- hafnium zirconium oxide (HfZrO4) (Pc), Al at the Zr position adjacent to an interstitial H atom, polar orthorhombic phase, Hf and Zr in alternate (001) planes, charge -2, C1 symmetry, atom: the defect's H, with 1 Hf, 5 O and 2 Zr as neighbours: r2SCAN meta-GGA single-atom spring constant k_max along the stiffest direction with all other atoms clamped 8.47 eV/Å², on-site force constant along the intermediate principal axis (all other atoms fixed) 4.70 eV/Å², smallest eigenvalue of the on-site force-constant matrix with all other atoms held fixed 4.32 eV/Å², decrease in harmonic zero-point energy on replacing hydrogen with deuterium 67 meV
- the reaction AlH2(Cp)* → AlH2* + (Cp)* on Al/Sc-terminated Al3Sc(111): RPBE//rev-vdW-DF2 forward barrier Ea,fwd, referenced to the adsorbed reactant 0.22 eV, transition-state energy relative to the gas-phase reactant -0.51 eV